Simulation summary

- HfF4(-111), reaction HfCl3* + F* + SiCl4(g) → HfCl4* + SiFCl3(g) at a top Hf atom (originally bonded to 6 F), lateral cell area of 1.78 nm²: RPBE//r2SCAN+rVV10 (remark: not checked against measurements; a state may be metastable) reaction energy for uptake of the ligand 0.48 eV